* free-standing (100) slab of polar orthorhombic (Pca21) HfO2 with 8 cation layers, polar direction c, at the film's own equilibrium in-plane lattice, areas of the bulk-truncated cell, no surface passivation: r2SCAN+rVV10 (remark: the same calculation in HSE06 missed its lab check; the k-mesh can miss a band edge) E_vac − E_VBM(bulk) averaged over both surfaces 8.26 eV
* a free-standing (100) film of 5 cation layers cut from antipolar orthorhombic (Pbca) Hf0.5Zr0.5O2, indexed on a 10.0 × 5.2 × 5.1 Å cell, Hf and Zr in alternate planes, bare: HSE06 on r2SCAN+rVV10 geometries (remark: this method missed its lab check; the k-mesh can miss a band edge) IP (bulk VBM, higher-vacuum-level side) 8.87 eV, ionisation energy I from bulk Ev at the face with lower E_vac 8.58 eV